First-principles data

## gas-phase dissociative electron attachment e⁻ + Nb(OEt)5 → Nb(OEt)4⁻ + OEt
r2SCAN-D4//ωB97X-D3(BJ) results
remark: not checked against measurements; a structure keeps a stray imaginary mode
0 K thermochemical threshold energy: 3.38 eV

## gas-phase DEA reaction e⁻ + VCl → V⁻ + Cl
r2SCAN-D4//ωB97X-D3(BJ) results
remark: not checked against measurements
0 K thermochemical threshold energy: 4.03 eV

## gas-phase dissociative electron attachment e⁻ + BMe2F → BMeF⁻ + CH3
CCSD(T)//ωB97X-D3(BJ) results
remark: not checked against measurements
0 K thermochemical threshold energy: 4.08 eV

## the gas-phase dissociative electron attachment e⁻ + W(CO)(NH3) → W(NH3)⁻ (as loosely held pieces) + CO
ωB97M-V//ωB97X-D3(BJ) results
remark: not checked against measurements
0 K thermochemical threshold energy: 1.33 eV

## electron-impact fragmentation of TiOCl2 gas into the cation TiOCl⁺ and the atomic anion Cl⁻
ωB97M-V//ωB97X-D3(BJ) results
remark: not checked against measurements
0 K thermochemical threshold energy: 8.99 eV

## the gas-phase dissociative ionization e⁻ + SnH2(NMe2)2 → SnH(NMe2)2⁺ + H + 2 e⁻
ωB97M-V//ωB97X-D3(BJ) results
remark: not checked against measurements
0 K thermochemical threshold energy: 9.30 eV

## the gas-phase dissociative electron attachment e⁻ + SO2F2 → SOF2 + O⁻
PBE0-D3(BJ)//ωB97X-D3(BJ) results
remark: not checked against measurements
0 K thermochemical threshold energy: 2.81 eV

## the gas-phase dissociative ionization e⁻ + AlMe2(nBu) → AlMe2⁺ + nBu + 2 e⁻
r2SCAN-D4//ωB97X-D3(BJ) results
remark: not checked against measurements
0 K thermochemical threshold energy: 9.31 eV

## gas-phase ion-pair formation e⁻ + Se(NH2)(OiPr) → Se(OiPr)⁺ + NH2⁻ + e⁻
r2SCAN-D4//ωB97X-D3(BJ) results
remark: not checked against measurements
0 K thermochemical threshold energy: 10.13 eV

## gas-phase dissociative electron attachment e⁻ + CpH → C5H5⁻ (SMILES [C]1=CCC=C1) + H, parent molecule: cyclopentadiene
PBE0-D3(BJ)//ωB97X-D3(BJ) results
remark: not checked against measurements
0 K thermochemical threshold energy: 3.85 eV

## the gas-phase dissociative electron attachment e⁻ + SiH3CH2SiH2Me → SiH3CH2SiHCH3 + H⁻, parent molecule: 1,3-disilabutane
PBE0-D3(BJ)//ωB97X-D3(BJ) results
remark: not checked against measurements
0 K thermochemical threshold energy: 3.14 eV

## the gas-phase dissociative ionization e⁻ + RuF(OH) → RuF + OH⁺ + 2 e⁻
r2SCAN-D4//ωB97X-D3(BJ) results
remark: not checked against measurements
0 K thermochemical threshold energy: 17.27 eV

## gas-phase dissociative electron attachment e⁻ + BMe2(NMe2) → BMe2 + NMe2⁻
r2SCAN-D4//ωB97X-D3(BJ) results
remark: not checked against measurements
0 K thermochemical threshold energy: 4.47 eV

## the gas-phase dissociative ionization e⁻ + WOCl4(NCMe) → WCl4(NCMe)⁺ + O + 2 e⁻, NCMe: acetonitrile
r2SCAN-D4//ωB97X-D3(BJ) results
remark: not checked against measurements
0 K thermochemical threshold energy: 13.21 eV

## the gas-phase dissociative ionization e⁻ + TaOCl2 → TaOCl⁺ + Cl + 2 e⁻
B2GP-PLYP-D3(BJ)//ωB97X-D3(BJ) results
remark: not checked against measurements
0 K thermochemical threshold energy: 13.12 eV

## the gas-phase dissociative electron attachment e⁻ + CuH(hfac) → CuH⁻ + hfac, hfac: hexafluoroacetylacetonato
r2SCAN-D4//ωB97X-D3(BJ) results
remark: not checked against measurements
0 K thermochemical threshold energy: 2.55 eV

## AsH3⁺ + ZrF4 + 2e⁻ fragmentation channel of gas-phase ZrF4(AsH3) under electron impact
PBE0-D3(BJ)//ωB97X-D3(BJ) results
remark: not checked against measurements
0 K thermochemical threshold energy: 9.98 eV

## the gas-phase ion-pair formation e⁻ + 4-NCC6H4NH2 → C7H5N2⁺ (SMILES N#Cc1ccc([NH])cc1) + H⁻ + e⁻, parent molecule: 4-aminobenzonitrile
r2SCAN-D4//ωB97X-D3(BJ) results
remark: not checked against measurements
0 K thermochemical threshold energy: 11.77 eV

## the gas-phase dissociative ionization e⁻ + SiCl2(NH2) → SiCl(NH2) + Cl⁺ + 2 e⁻
PBE0-D3(BJ)//ωB97X-D3(BJ) results
remark: not checked against measurements
0 K thermochemical threshold energy: 15.84 eV

## dissociative electron attachment to gas-phase CF3OCH3 forming CH3⁻ and CF3O, parent molecule: methyl trifluoromethyl ether
B2GP-PLYP-D3(BJ)//ωB97X-D3(BJ) results
remark: not checked against measurements
0 K thermochemical threshold energy: 4.09 eV

## the gas-phase dissociative electron attachment e⁻ + Cu(OH)(Me-amd) → Cu(OH) + Me-amd⁻, Me-amd: N,N'-dimethylacetamidinato
PBE0-D3(BJ)//ωB97X-D3(BJ) results
remark: not checked against measurements
0 K thermochemical threshold energy: 1.21 eV

## the gas-phase dissociative electron attachment e⁻ + NiBr2 → NiBr + Br⁻
ωB97M-V//ωB97X-D3(BJ) results
remark: not checked against measurements
0 K thermochemical threshold energy: -0.22 eV

## gas-phase dissociative attachment (e + Mo(C2H4)(CO)3 → CO + Mo(C2H4)(CO)2⁻)
r2SCAN-D4//ωB97X-D3(BJ) results
remark: not checked against measurements
0 K thermochemical threshold energy: 1.00 eV

## gas-phase dissociative ionization e⁻ + Se(NMe2)2 → Se(NMe2)⁺ + NMe2 + 2 e⁻
B2GP-PLYP-D3(BJ)//ωB97X-D3(BJ) results
remark: not checked against measurements
0 K thermochemical threshold energy: 9.42 eV

## reaction C2H5Cl(g) + e⁻ → CH2ClCH2(g) + H⁻(g), parent molecule: chloroethane
PBE0-D3(BJ)//ωB97X-D3(BJ) results
remark: not checked against measurements
0 K thermochemical threshold energy: 3.56 eV

## gas-phase dissociative electron attachment e⁻ + Ti(OiPr) → Ti⁻ + OiPr
r2SCAN-D4//ωB97X-D3(BJ) results
remark: not checked against measurements; a ground state's spin is unsure
0 K thermochemical threshold energy: 3.79 eV

## the gas-phase dissociative ionization e⁻ + SnHEt3 → SnEt3 + H⁺ + 2 e⁻
PBE0-D3(BJ)//ωB97X-D3(BJ) results
remark: not checked against measurements
0 K thermochemical threshold energy: 16.72 eV

## electron-impact fragmentation of SiFCl2Br gas into the cation SiCl2Br⁺ and the atomic anion F⁻
CCSD(T)//ωB97X-D3(BJ) results
remark: not checked against measurements
0 K thermochemical threshold energy: 10.99 eV

## NH2⁺ + MgH + 2e⁻ fragmentation channel of gas-phase MgH(NH2) under electron impact
B2GP-PLYP-D3(BJ)//ωB97X-D3(BJ) results
remark: not checked against measurements
0 K thermochemical threshold energy: 14.67 eV

## reaction TiO(OH)(g) + e⁻ → Ti(OH)(g) + O⁻(g)
r2SCAN-D4//ωB97X-D3(BJ) results
remark: not checked against measurements; a ground state's spin is unsure
0 K thermochemical threshold energy: 5.56 eV

## gas-phase dissociative ionization e⁻ + AsH2(OEt) → AsH2 + OEt⁺ (rearranged) + 2 e⁻
r2SCAN-D4//ωB97X-D3(BJ) results
remark: not checked against measurements
0 K thermochemical threshold energy: 9.03 eV

## reaction GeF2I2(g) + e⁻ → GeFI2(g) + F⁻(g)
CCSD(T)//ωB97X-D3(BJ) results
remark: not checked against measurements
0 K thermochemical threshold energy: 1.71 eV